Calculated properties

Compound, Space group, System, Functional, Remark, Result
tetragonal lead(IV) sulfide (PbS2), "P42/nmc, tetragonal", -, rVV10, -, density 5.558 g/cm³; mean distance to the nearest neighbour 2.610 Å; lattice constant a 4.199 Å; lattice constant c 9.194 Å; mean distance from the Pb site to its 4 nearest neighbours 2.610 Å
tetragonal Na2GeI4, "I4/mmm, tetragonal", -, DFT (PBEsol), -, density 3.908 g/cm³; mean distance to the nearest neighbour 2.928 Å; lattice constant a 5.727 Å; lattice constant c 16.22 Å; mean distance from the Na site to its 9 nearest neighbours 3.762 Å
cubic MgAuSb, "F-43m, cubic", "biaxial ε_∥ = -2%, (001) plane", DFT (r2SCAN), -, density 8.528 g/cm³; mean distance to the nearest neighbour 2.790 Å; shortest distance from Au to its first shell of neighbours 2.790 Å; longest distance from Au to its first shell of neighbours 2.790 Å; strain normal to the (001) plane 2.592 %
rhombohedral NiGeO3, "R-3, rhombohedral", "R-3-type order, 62% pairs of dissimilar atoms", hybrid DFT (HSE06), not the ground state, density 6.094 g/cm³; mean distance to the nearest neighbour 1.861 Å; lattice constant a 4.994 Å; lattice constant c 27.15 Å